{"formula": "amorphous SiO2 with 4.1 OH/nm²", "case": "isopropoxodimethylaluminium adsorbed on a full inhibitor layer of acetic acid (bound by AcOH + OH* → C2H3O2* + H2O; 3.4 per nm²), less one molecule per cell,, surface cell area 1.45 nm², p = 10 Pa", "xc": "transition-state theory on HSE06-D3(BJ)//r2SCAN+rVV10", "remark": "not checked against measurements; one patch of a glass that a learned potential made; the slab has a lower form; with estimated vibrations", "log₁₀ of the equilibrium fractional surface coverage of the undissociated molecule at 250 °C, reactions excluded": -3.0}